DFT results

SnCaO3 [I4/mcm] / r2SCAN shifted to the HSE06 gap / long-wavelength index of refraction 1.90 / optical dielectric constant 3.63 / RI at 589 nm 1.94 / Δn(λ → ∞) 0.018 / birefringence Δn at 589 nm 0.016 / ν_d 36
Ir2VTa [P4/mmm] / DFT (r2SCAN) / d_NN(Ta–Ir) 2.74 Å / d_NN(V–Ir) 2.74 Å
Sc6PdIn5 [Cmmm] / DFT (r2SCAN) / elastic tensor component C11 121 GPa / elastic tensor component C12 34.7 GPa / elastic tensor component C13 74.2 GPa / elastic tensor component C22 119 GPa / elastic tensor component C23 73.0 GPa / elastic tensor component C33 100 GPa
CaMgAuGa [C2/m] / DFT (r2SCAN) / absorptive part of the interband relative permittivity at 0.5 eV 74 / absorptive part of the interband relative permittivity at 0.75 eV 51 / absorptive part of the interband relative permittivity at 1 eV 39 / absorptive part of the interband relative permittivity at 1.25 eV 31 / absorptive part of the interband relative permittivity at 1.5 eV 22 / absorptive part of the interband relative permittivity at 2 eV 15
YTl3Cl6 [C2] / r2SCAN + spin-orbit coupling / spin splitting ΔE_VB 1 meV / conduction-band spin splitting Δ_c 6 meV / conduction-band spin-splitting coefficient α 0.18 eV Å
Bi4Y5Te [Immm] / r2SCAN+rVV10 / heat of formation -1.25 eV per atom
CoK3Br5 [I4/mcm] / r2SCAN+U+rVV10 / average atomic basin volume of potassium from Bader analysis 21.8 Å3 / average atomic basin volume of cobalt from Bader analysis 13.6 Å3 / average atomic basin volume of bromine from Bader analysis 40.1 Å3
WV8Nb3 [P3m1] / DFT (r2SCAN) / mean net atomic charge of Nb from Bader analysis 0.49 e / mean net atomic charge of V from Bader analysis -0.06 e / mean net atomic charge of W from Bader analysis -0.98 e
RuCoLa4 [P2_1/c] / DFT (r2SCAN) / elastic tensor component C46 -2.0 GPa
Cu2Si [Immm] / DFT (r2SCAN) / average atomic basin volume of copper from Bader analysis 11.2 Å3 / average atomic basin volume of silicon from Bader analysis 13.4 Å3
Ga4Zn3Ca2Ge [P-4m2] / DFT (r2SCAN) / heat of formation -0.37 eV per atom
Al4Cu2Y3 [C2/m] / DFT (r2SCAN) / average atomic basin volume of yttrium from Bader analysis 16.4 Å3 / average atomic basin volume of copper from Bader analysis 24.6 Å3 / average atomic basin volume of aluminum from Bader analysis 20.9 Å3
Co9Cr2Ti [R3m] / DFT (r2SCAN) / orbital-resolved DOS at E_F for Ti 3d (eV⁻¹ per Ti atom) 0.39 / orbital-resolved DOS at E_F for Cr 3d (eV⁻¹ per Cr atom) 0.47 / orbital-resolved DOS at E_F for Co 3d (eV⁻¹ per Co atom) 0.80
CaY2IrO6 [P21/c], 193Ir Mössbauer spectrum / DFT (r2SCAN) / Ir Mössbauer isomer shift with respect to iridium metal -1.08 mm/s
Au3Cu2Ta [P4/mmm] / DFT (r2SCAN) / magnitude of the Cu quadrupole coupling constant 2.51 MHz / highest NQR transition frequency for Cu 1.25 MHz
Y8Ge3CTe4 [R-3m] / r2SCAN+rVV10 / V_zz at the Ge nucleus 1.80 ×10²¹ V/m² / Ge-site field-gradient asymmetry parameter 0.69 / magnitude of the Ge quadrupole coupling constant 8.53 MHz / highest NQR transition frequency for Ge 1.37 MHz / V_zz at the C nucleus 0.33 ×10²¹ V/m² / C-site field-gradient asymmetry parameter 0.00
NiScGe3 [Cmmm] / DFT (r2SCAN) / magnitude of the Ni quadrupole coupling constant 11.2 MHz / highest NQR transition frequency for Ni 5.66 MHz
CuRu5Ta2B2 [P4/mbm], ruthenium-99 Mössbauer spectra / DFT (r2SCAN) / site-averaged isomer shift δ_IS (rel. to Ru metal) -0.17 mm/s
GaBaGe [P-6m2] / DFT (r2SCAN) / number of 4s electrons per germanium atom in filled states 1.3 / occupied Ge 4s band centre relative to E_F -9.00 eV / number of 4p electrons per germanium atom in filled states 3.3 / occupied Ge 4p band centre relative to E_F -2.89 eV
In4YCa3 [P4/mmm] / DFT (r2SCAN) / plasma frequency ω_p 4.81 eV / rms electron group velocity at E_F 7.16 ×10⁵ m/s / interconnect figure of merit ρλ 16.7 ×10⁻¹⁶ Ω m² / ħω_p,min 4.80 eV / Drude plasma energy (maximum over directions) 4.84 eV / resistivity × MFP along the best axis 16.6 ×10⁻¹⁶ Ω m²
AgGeBO4 [I-4] / DFT (r2SCAN) / energy above hull (E_hull) 47 meV atom⁻¹ / cohesive energy of the solid 5.17 eV per atom / density 5.08 g cm⁻³
ordered KI0.5Cl0.5 [R-3m] / r2SCAN+rVV10 / V_zz at the K nucleus 0.122 ×10²¹ V/m² / K-site field-gradient asymmetry parameter 0.00 / magnitude of the K quadrupole coupling constant 0.178 MHz / highest NQR transition frequency for K 0.089 MHz / V_zz at the I nucleus 5.70 ×10²¹ V/m² / I-site field-gradient asymmetry parameter 0.00
IrYB4 [I4/mmm] / DFT (r2SCAN) / absorptive part of the interband relative permittivity at 3 eV 12 / absorptive part of the interband relative permittivity at 5 eV 10
BaSr2SnS4 [Imma] / r2SCAN+rVV10 / effective mass of electrons 0.49 m_0
SnSr3Se4 [Pmm2] / r2SCAN+rVV10 shifted to the HSE06 gap / refractive index along the a axis at 589 nm 3.25 / refractive index for 589 nm light polarised parallel to the b-axis 2.78 / RI at 589 nm (along c) 3.16
Tl2Y2HfSe6 [C2/m] / r2SCAN+rVV10 / number of 6s electrons per thallium atom in filled states 1.9 / centre of gravity of the occupied Tl 6s states with respect to the top of the valence band -4.68 eV / number of 6p electrons per thallium atom in filled states 0.9 / number of 4d electrons per yttrium atom in filled states 1.8 / number of 5d electrons per hafnium atom in filled states 2.6 / number of 4p electrons per selenium atom in filled states 4.6
SnGaBa2N [P2_1/m] / r2SCAN+rVV10 / density of states at the Fermi energy 0.066 per eV per atom
Sr2Ir3PdSi4 [P-4m2] / DFT (r2SCAN) / shear modulus μ 36.2 GPa / modulus of elasticity in tension 100 GPa / Poisson's coefficient ν 0.38 / density 9.05 g cm⁻³ / bulk modulus 138 GPa / A^U 1.2
IrRhZr2Ge2 [Pmc2_1] / DFT (r2SCAN) / ρλ along the worst axis 24.0 ×10⁻¹⁶ Ω m²
Rb2K3TlF6 [C2/m] / DFT (r2SCAN) / electron DOS mass m_de 6.1 m_0 / effective density of states at the conduction band edge at 300 K 3.7e+20 per cm³ / spacing of the two lowest CBs 1.32 eV / hole effective mass m_h* 5.7 m_0 / hole density-of-states effective mass 7.5 m_0 / 300 K effective density of valence-band states N_V 5.2e+20 per cm³
Li3AgPu2Se6 [C2/m] / DFT (r2SCAN) / d_NN(Li–Se) 2.73 Å / d_NN(Pu–Se) 2.82 Å / d_NN(Ag–Se) 2.89 Å
IrNi12Ge3 [P4/mmm] / DFT (r2SCAN) / slope of ln(magnetic moment) vs. ln(volume) 2.26 / bulk modulus 217 GPa